DFT (r2SCAN) predicts that Al2GaP3 (Cc, no. 9) has an incompressibility of 89 GPa.

a search for other structures (r2SCAN, from learned potentials' guesses) predicts that GeHgN2 (Pna21, no. 33) has an energy above this phase of the most stable alternative polymorph from a structure search of -162 meV atom⁻¹.